First-principles data

formula; space group; method; volume-normalized absorption cross section of a small nanosphere in water (400–700 nm) [μm²/μm³]; volume-normalized absorption cross section of a small nanosphere in water (700–1350 nm) [μm²/μm³]
Ti2WP2; P4/mbm; r²SCAN; 17; 4.3
SrZn2; Imma; r²SCAN; 21; 6.3
YIrGa2; Cmcm; r²SCAN; 18; 6.1
Cs2Y2Bi2S; I4/mmm; r²SCAN+rVV10; 12; 3.1
Ba3Pt2; R-3m; r²SCAN+rVV10; 17; 15
beta-MgPd3; Pm-3m; r²SCAN; 17; 5.3
Ta6RhAu; Pm-3; r²SCAN; 10; 3.1
ScCoIrB2; I-4m2; r²SCAN; 14; 6.8
YRuIrGe2; I-4m2; r²SCAN; 16; 7.3
Ca2Ir2Sn2B; C2/m; r²SCAN; 18; 7.3
TbAu2Si2; I4/mmm; r²SCAN; 13; 6.1
Sc4Ru7Ge6; Im-3m; r²SCAN; 11; 4.6
Sc3NbNi8; R3m; r²SCAN; 15; 2.9
YIrIn4; Pmma; r²SCAN; 13; 2.8
Sr3Ag2Ge4; C2/m; r²SCAN; 15; 6.7
Sr2MgAg3; Fmmm; r²SCAN; 34; 7.1
Ca2Mg5Ag5; Pmmm; r²SCAN; 30; 2.3
CaZnAl; R-3m; r²SCAN; 21; 3.5
LaFeSiN; P4/nmm; r²SCAN; 15; 7.4
V6C3N; R3; r²SCAN; 15; 3.9
NbGe2; I4/mmm; r²SCAN; 8.9; 4.3
ZrNi4Ga; F-43m; r²SCAN; 13; 4.5
LaY3; P-6m2; r²SCAN; 18; 4.7
SrCaZn2; P4/mmm; r²SCAN; 34; 7.6